When Sb2Sc5Te2(100) (Cmce, #64) is calculated with r²SCAN+rVV10, the surface energy γ is 0.78 J/m2.